Task: estimate the HSE06 on r2SCAN+rVV10 geometries result for zinc and niobium co-doped GaN, rocksalt phase, at 33.3% and 16.7% of the cation sites, respectively (0 GPa, Ga24Zn16Nb8N48 quasirandom supercell, single configuration) (remark: this method missed its lab check).
Answer: calculated Eg (counting any defect levels) 2.08 eV